## amorphous 1:4:1 indium-gallium-zinc oxide, Ga atom (bonded to 4 O; 2.88 Å from the defect) at an O vacancy (charge +2; the missing O was bonded to 2 Ga and 1 Zn; nearest metals Ga at 2.2 Å, Zn at 2.5 Å, Ga at 2.9 Å, Ga at 3.0 Å and Ga at 3.2 Å)
HSE06 on r2SCAN geometries results
remark: such values missed their lab check; a learned potential made the glass; includes a lasting rearrangement of the glass
C_Q (e²qQ/h) of ⁷¹Ga: -28.7 MHz

## amorphous ternary oxide containing gallium and zinc in a mole ratio of 2 to 1, Ga atom (bonded to 4 O; 2.79 Å from the defect) at interstitial H (charge +1; as a hydroxyl; nearest metals Zn at 2.4 Å, Ga at 2.4 Å, Ga at 2.6 Å, Zn at 2.6 Å and Ga at 2.8 Å)
DFT-r2SCAN results
remark: such values missed their lab check; a learned potential made the glass; includes a lasting rearrangement of the glass
C_Q (e²qQ/h) of ⁷¹Ga: 17.6 MHz
asymmetry parameter of the nuclear quadrupole interaction: 0.51

## amorphous ternary oxide containing gallium and zinc in a mole ratio of 5 to 1, Ga atom (with a share of the trapped electrons; neighbours O at 1.86, 1.94, 1.97 and 2.02 Å; nearest metal Ga at 2.60 Å; 1.61 Å from the defect) at an O vacancy (charge 0; the missing O was bonded to 3 Ga; nearest metals Ga at 1.4 Å, Ga at 1.6 Å, Ga at 2.0 Å, Ga at 2.8 Å and Zn at 3.1 Å)
HSE06 on r2SCAN geometries results
remark: such values missed their lab check; a learned potential made the glass
C_Q (e²qQ/h) of ⁷¹Ga: 10.8 MHz
asymmetry parameter of the nuclear quadrupole interaction: 0.46

## amorphous ternary oxide containing indium and gallium in a mole ratio of 1 to 5, Ga atom (bonded to 4 O; 3.77 Å from the defect) at interstitial H (charge +1; as a hydroxyl; nearest metals Ga at 2.3 Å, Ga at 2.5 Å, In at 2.5 Å, Ga at 2.6 Å and Ga at 3.0 Å)
LAK on r2SCAN geometries results
remark: such values missed their lab check; a learned potential made the glass
C_Q (e²qQ/h) of ⁷¹Ga: -18.0 MHz

## a-Ga₂O₃, Ga atom (bonded to 4 O at 1.81 to 1.90 Å), defect-free, melt-quenched sample 6
r2SCAN with semicore states results
remark: such values missed their lab check; a learned potential made the glass
C_Q (e²qQ/h) of ⁷¹Ga: -23.8 MHz